First-principles data

| crystal | symmetry | method | remark | result |
|---|---|---|---|---|
| K3 Pm1 Se6 Y2 | C2/m, No. 12 | r²SCAN+rVV10 | 4f levels left out | hull distance 2 meV per atom; density 4.35 g/cm3 |
| Ir1 Y2 | Pnma, No. 62 | DFT (r2SCAN) | - | average Bader charge of Y 1.46 e; average Bader charge of Ir -2.93 e |
| Cu1 Ir3 La6 | P21/m, No. 11 | DFT (r2SCAN) | - | La–Ir nearest-neighbor distance 2.81 Å; La–Cu nearest-neighbor distance 3.12 Å |
| Co1 Ge2 O6 Zn1 | P-1, No. 2 | r²SCAN+U shifted to the HSE06 gap | - | n (λ = 589 nm, E at 43° to a) 1.92; 589 nm refractive index for polarization 47° off the c-axis 1.93; n (λ = 589 nm, E at 48° to a) 1.95 |